DFT results

At the DFT-PBEsol level, ordered PbS₀.₅Se₀.₅ (space group P-4m2, No. 115) (remark: without LO-TO splitting) shows a highest phonon wavenumber at q = 0 (without LO–TO splitting) of 215 cm⁻¹.

According to SevenNet-0 (machine-learned potential), SrInFeF₆ (space group P3m1, No. 156) has a wavenumber of the lowest-lying optical phonon at the Brillouin zone centre (negative if imaginary) of -118.2 cm⁻¹.